Computed values

α-cristobalite SiO2(101) with 4.9 single silanols per nm², band of the antisymmetric C-H stretch of CH3 bonded to In (4 modes per cell) at the reacting site after the step O-SiMe3* + InMe3 → O-InMe2* + SiMe4 (earlier: SiMe3(NMe2) binds at O-H and loses NMe2 as HNMe2), 1.6 nm² cell
functional: r²SCAN+rVV10
remark: not checked against measurements; the product may have lower forms
surface-normal component of the infrared intensity per cell: 13 km/mol